Calculated properties

When As4 In13 P10 Zn1 (C2, monoclinic) is calculated with HSE, the calculated widest gap near the Fermi level is 0.932 eV and the calculated gap between filled and empty levels is 0.000 eV. We ran GGA-PBEsol on a neutral S vacancy (next to 1 Al, 2 Cr and 1 Zn) in ZnCrAlS4 (Imma) (28-atom cell) and found that its calculated widest gap near the Fermi level is 0.626 eV and its calculated gap between filled and empty levels is 0.626 eV. We ran WC on Zr at the Nb position in sulvanite Cu3NbTe4 (P-43m, cubic) (sublattice concentration 1/4) and found that its calculated widest gap near the Fermi level is 0.933 eV and its calculated gap between filled and empty levels is 0.000 eV. When Mg at the Ag position (site 2 of 2) in Ag3 P1 Se4 (Pmn21, orthorhombic) (sublattice concentration 1/12) is calculated with HSE, the calculated widest gap near the Fermi level is 1.185 eV and the calculated gap between filled and empty levels is 0.000 eV.